Simulation summary

At the r2SCAN with semicore states level, an O atom (bonded to 1 In, 2 Ga and 1 Zn at 1.88 to 2.18 Å) in InGaZnO4 in the amorphous state (defect-free, quenched sample 7) (remark: such values missed their lab check; a learned potential made the glass) shows a ¹⁷O QCC (C_Q) of -3.16 MHz.